Simulation summary

cubic MoZn2 [Fd-3m] was studied in DFT-r2SCAN, where its C_abs/V of a small sphere in water (400–700 nm) equals 11 μm²/μm³ and its C_abs/V of a small sphere in water (700–1350 nm) equals 4.1 μm²/μm³.

Within DFT-r2SCAN, tetragonal Ir4PdAl5 [P4/mmm] is found to have a C_abs/V of a small sphere in water (400–700 nm) of 20 μm²/μm³ and a C_abs/V of a small sphere in water (700–1350 nm) of 5.6 μm²/μm³.

orthorhombic Sc2Cu2Si3 [Cmcm] was studied in DFT-r2SCAN, where its C_abs/V of a small sphere in water (400–700 nm) equals 12 μm²/μm³ and its C_abs/V of a small sphere in water (700–1350 nm) equals 4.6 μm²/μm³.

Within DFT-r2SCAN, orthorhombic YScNiCu [Amm2] is found to have a C_abs/V of a small sphere in water (400–700 nm) of 20 μm²/μm³ and a C_abs/V of a small sphere in water (700–1350 nm) of 6.2 μm²/μm³.

Within DFT-r2SCAN, Mg5Pt10Si16 [F-43m] is found to have a C_abs/V of a small sphere in water (400–700 nm) of 8.5 μm²/μm³ and a C_abs/V of a small sphere in water (700–1350 nm) of 3.2 μm²/μm³.

Within r2SCAN+rVV10, tetragonal Sr4AlBi4 [P42/nmc] is found to have a C_abs/V of a small sphere in water (400–700 nm) of 9.2 μm²/μm³ and a C_abs/V of a small sphere in water (700–1350 nm) of 5.4 μm²/μm³.

monoclinic NiPdGa [Cm] was studied in DFT-r2SCAN, where its C_abs/V of a small sphere in water (400–700 nm) equals 19 μm²/μm³ and its C_abs/V of a small sphere in water (700–1350 nm) equals 4.5 μm²/μm³.

trigonal La3Al4Ge6 [P-3m1] was studied in DFT-r2SCAN, where its C_abs/V of a small sphere in water (400–700 nm) equals 12 μm²/μm³ and its C_abs/V of a small sphere in water (700–1350 nm) equals 6.5 μm²/μm³.

Within DFT-r2SCAN, tetragonal NbPd12Al3 [P4/mmm] is found to have a C_abs/V of a small sphere in water (400–700 nm) of 12 μm²/μm³ and a C_abs/V of a small sphere in water (700–1350 nm) of 3.2 μm²/μm³.

Within DFT-r2SCAN, hexagonal Hf2V3Ge [P63/mmc] is found to have a C_abs/V of a small sphere in water (400–700 nm) of 13 μm²/μm³ and a C_abs/V of a small sphere in water (700–1350 nm) of 4.2 μm²/μm³.

Within DFT-r2SCAN, cubic K4NaU3O12 [Im-3m] is found to have a C_abs/V of a small sphere in water (400–700 nm) of 2.3 μm²/μm³ and a C_abs/V of a small sphere in water (700–1350 nm) of 1.4 μm²/μm³.

Within DFT-r2SCAN, TaNb4Mo5 [P4/mmm] is found to have a C_abs/V of a small sphere in water (400–700 nm) of 12 μm²/μm³ and a C_abs/V of a small sphere in water (700–1350 nm) of 3.8 μm²/μm³.

Zr2Te3 [C2/m] was studied in r2SCAN+rVV10, where its C_abs/V of a small sphere in water (400–700 nm) equals 16 μm²/μm³ and its C_abs/V of a small sphere in water (700–1350 nm) equals 7.6 μm²/μm³.

Within DFT-r2SCAN, tetragonal Sc2Ru5SiB2 [P4/mbm] is found to have a C_abs/V of a small sphere in water (400–700 nm) of 11 μm²/μm³ and a C_abs/V of a small sphere in water (700–1350 nm) of 8.1 μm²/μm³.

Within DFT-r2SCAN, tetragonal CrSnSeF2 [P4/mmm] is found to have a C_abs/V of a small sphere in water (400–700 nm) of 16 μm²/μm³ and a C_abs/V of a small sphere in water (700–1350 nm) of 5.9 μm²/μm³.

Within DFT-r2SCAN, monoclinic Sr2InAl3 [Cm] is found to have a C_abs/V of a small sphere in water (400–700 nm) of 11 μm²/μm³ and a C_abs/V of a small sphere in water (700–1350 nm) of 3.7 μm²/μm³.